DFT results

## hydroxylated (0001) surface of α-quartz SiO2 with 9.7 geminal Si-OH groups per nm², etch step (*O)2SiCl2 + Cl2(g) → (*O)SiCl3 + *OCl (Cl2 breaking the Si-O back bond), simulation box with 1.44 nm² in-plane area
rev-vdW-DF2//r²SCAN+rVV10 results
remark: not checked against measurements
adsorption energy before reaction (negative if bound): -0.26 eV
reaction energy (from the separated reactants to the product): 2.01 eV

## Si(001)-(2×1):H with a single P atom directly beneath the reaction site, reaction PH3(g) + H* → PH2* + H2(g) (exchange with a surface group; the two bonds swap partners) at a surface Si atom, slab model with a 2.36 nm² lateral cell
r²SCAN+rVV10 results
remark: not checked against measurements
adsorption energy before reaction (negative if bound): -0.22 eV
reaction energy (from the separated reactants to the separated products): -0.29 eV
reaction energy (from the separated reactants to the adsorbed products, before desorption): -0.31 eV
desorption energy of the gaseous product: 0.02 eV

## adsorbate-free Si(001)-(2×1) strained biaxially by +3.0% in the surface plane, reaction SiH2Cl2(g) → SiH2Cl* + Cl* (dissociative adsorption; the two halves go to facing atoms of two dimer rows) at whichever two nearby dimer atoms give the lowest path (bare Si and bare Si), slab model with a 2.51 nm² lateral cell
HSE06-D3(BJ)//r²SCAN+rVV10 results
remark: not checked against measurements; a bare dimer is flat rather than buckled in some state; its electronic state is in doubt; on this stretched face a flat dimer may be lower; the surface has already gained unpaired spins
adsorption energy before reaction (negative if bound): -0.60 eV

## (2×1)-reconstructed Ge(100) carrying one Cl on every dimer atom, etch step (*Ge)GeCl3 + Cl(g) → *Ge• + GeCl4(g) (Cl• breaking the last Ge-Ge back bond; once the site has reacted with 2 Cl2), periodic surface cell, 1.28 nm² in area
HSE06-D3(BJ)//r²SCAN+rVV10 results
remark: not checked against measurements; includes the strain of a crowded layer; without the halogen atom's spin-orbit coupling
adsorption energy before reaction (negative if bound): -0.26 eV
reaction energy (from the separated reactants to the separated products): -3.04 eV
reaction energy (from the separated reactants to the adsorbed products, before desorption): -3.47 eV

## In0.5Ga0.5As (110) surface, no adsorbates, etch step HBr(g) → Br (on 1 Ga) + H (on 1 As) (HBr splitting its H-Br bond, starting over Ga and As), periodic surface cell, 1.46 nm² in area
HSE06-D3(BJ)//r²SCAN+rVV10 results
remark: not checked against measurements; the alloy is an ordered stand-in
adsorption energy before reaction (negative if bound): -0.47 eV
reaction energy (from the separated reactants to the product): -1.36 eV
energy of the same dissociation (from the separated reactants to its lowest product found, which may be bonded otherwise than in the equation): -1.57 eV

## otherwise hydrogen-covered silicon (001)-(2×1) surface with SB steps in the rebonded configuration, reaction Ge2H6(g) → GeH3* + GeH3* (dissociative adsorption) at two neighbouring rebonded atoms at a step's foot (bare Ge and bare Ge), slab model with a 4.73 nm² lateral cell
HSE06-D3(BJ)//r²SCAN+rVV10 results
remark: not checked against measurements
adsorption energy before reaction (negative if bound): -0.71 eV
reaction energy (from the separated reactants to the product): -2.61 eV

## amorphous HfO2 at zero adsorbate coverage, etch step HF(g) → F (on 1 Hf) + H (on 1 O) (HF splitting its H-F bond, starting over Hf and O), periodic surface cell, 1.19 nm² in area
ωB97M-V//r²SCAN+rVV10 results
remark: not checked against measurements; one patch of a glass that a learned potential made
adsorption energy before reaction (negative if bound): -0.47 eV
reaction energy (from the separated reactants to the product): -2.45 eV

## Si(001)-(2×1) with spectator H adatoms and a single Sb atom in the closest equivalent top-layer site without a direct bond to the reaction site, reaction Si2H6(g) → SiH3* + SiH3* (dissociative adsorption) at the two atoms of one dimer (bare Si and bare Si), no hydrogen adsorbed on antimony, 2.36 nm^2 supercell
rev-vdW-DF2//r²SCAN+rVV10 results
remark: not checked against measurements
adsorption energy before reaction (negative if bound): -0.46 eV
reaction energy (from the separated reactants to the product): -2.51 eV

## β-ZrF4(100) + 1 ZrF4 unit, ligand transfer F* + Hhfac → hfac* + HF, which hands hfac to the added Zr atom (originally bonded to 6 F), periodic surface cell, 1.54 nm² in area
rev-vdW-DF2//r²SCAN+rVV10 results
remark: not checked against measurements
adsorption energy before reaction (negative if bound): -0.90 eV
reaction energy (from the separated reactants to the separated products): -0.36 eV
reaction energy (from the separated reactants to the adsorbed products, before desorption): 0.09 eV

## ZnF2(110), ligand transfer F* + BCl3 → Cl* + BFCl2, which hands Cl to a top Zn atom (originally bonded to 5 F), periodic surface cell, 1.65 nm² in area
rev-vdW-DF2//r²SCAN+rVV10 results
remark: not checked against measurements
adsorption energy before reaction (negative if bound): -1.06 eV
reaction energy (from the separated reactants to the separated products): -0.84 eV

## bare (10-10)-oriented GaN substrate, etch step CF4(g) → CF3 (on 1 Ga and 1 N) + F (on 1 Ga) (CF4 breaking its C-F bond), simulation box with 0.99 nm² in-plane area
r²SCAN+rVV10 results
remark: not checked against measurements
adsorption energy before reaction (negative if bound): -0.32 eV
reaction energy (from the separated reactants to the product): -2.89 eV

## YF3(010), ligand transfer F* + Hhfac → hfac* + HF, which hands hfac to a top Y atom (originally bonded to 8 F), periodic surface cell, 1.66 nm² in area
ωB97M-V//r²SCAN+rVV10 results
remark: not checked against measurements
adsorption energy before reaction (negative if bound): -1.28 eV
reaction energy (from the separated reactants to the adsorbed products, before desorption): -0.62 eV
reaction energy (from the separated reactants to the separated products, in the surface's lowest form found): -0.35 eV

## β-Si3N4(0001) with 6.0 NH2 and 6.0 NH per nm², reaction N-SiH2(NEt2)* + NH2 → N-SiH(NEt2)* + NH3 (hydrogen abstraction by a radical; following N-H* + SiH2(NEt2)2 → N-SiH2(NEt2)* + HNEt2; the grafted Si is bonded to one NH of the surface), 1.50 nm² cell
rev-vdW-DF2//r²SCAN+rVV10 results
remark: not checked against measurements; no other adsorption site was searched
adsorption energy before reaction (negative if bound): -0.32 eV

## Al (111) surface, no adsorbates, etch step HBr(g) → Br (on 1 Al) + H (on 3 Al) (HBr breaking its H-Br bond), periodic surface cell, 1.10 nm² in area
r²SCAN+rVV10 results
remark: not checked against measurements
adsorption energy before reaction (negative if bound): -0.22 eV
reaction energy (from the separated reactants to the product): -1.25 eV

## hydrogen-passivated (2×1) reconstruction of the silicon (001) surface, outside the reaction site, reaction Si2H6(g) → SiH3* + SiH3* (dissociative adsorption; SiH3 goes to the Si atom and SiH3 to the C atom) at the two atoms of one dimer (bare Si and bare C), slab model with a 2.36 nm² lateral cell
rev-vdW-DF2//r²SCAN+rVV10 results
remark: not checked against measurements
adsorption energy before reaction (negative if bound): -0.46 eV
reaction energy (from the separated reactants to the product): -2.49 eV

## amorphous-state AlOF, ligand transfer F* + BCl3 → Cl* + BFCl2, which hands Cl to a top Al atom (originally bonded to 4 F and 2 O), periodic surface cell, 1.39 nm² in area
rev-vdW-DF2//r²SCAN+rVV10 results
remark: not checked against measurements; one site of one small amorphous model; the starting site has a lower form
adsorption energy before reaction (negative if bound): -0.34 eV
reaction energy (from the separated reactants to the separated products): -0.23 eV
reaction energy (from the separated reactants to the adsorbed products, before desorption): -0.75 eV
desorption energy of the gaseous product: 0.51 eV

## bare (0001) surface of α-Al2O3, etch step CH3F(g) → CH3 (on 1 O) + F (on 1 Al) (CH3F breaking its C-F bond), periodic surface cell, 1.37 nm² in area
RPBE//r²SCAN+rVV10 results
remark: not checked against measurements
adsorption energy before reaction (negative if bound): -0.45 eV
reaction energy (from the separated reactants to the product): -1.22 eV

## α-AlF3(11-20) surface, ligand transfer F* + Si(CH3)4 → CH3* + SiF(CH3)3, which hands CH3 to a top Al atom (originally bonded to 5 F), periodic surface cell, 1.39 nm² in area
ωB97M-V//r²SCAN+rVV10 results
remark: not checked against measurements
adsorption energy before reaction (negative if bound): -0.65 eV
reaction energy (from the separated reactants to the separated products): 0.14 eV
reaction energy (from the separated reactants to the adsorbed products, before desorption): -0.70 eV
desorption energy of the gaseous product: 0.83 eV

## clean Si(001)-2x1, reaction AsH3(g) → AsH2* + H* (dissociative adsorption; AsH2 goes to the Ga atom and H to the Si atom) at the two atoms of one dimer (bare Si and bare Ga), slab model with a 2.36 nm² lateral cell
r²SCAN+rVV10 results
remark: not checked against measurements; the adsorbed state is at another site
adsorption energy before reaction (negative if bound): -0.92 eV